Computed values

| formula | system | method | remark | stable charge state at the a-Al2O3 VBM [e] | equilibrium charge state at EF = EC in a-Al2O3 [e] |
|---|---|---|---|---|---|
| oxygen-vacancy–chlorine complex near the interface of an amorphous Al2O3 film on amorphous SiO2 | at a depth of 1.2 Å in amorphous Al2O3 from interface 1 | HSE06 hybrid DFT | one site in one model; shallow levels aren't counted; includes a wider rearrangement of the stack | 1 | -1 |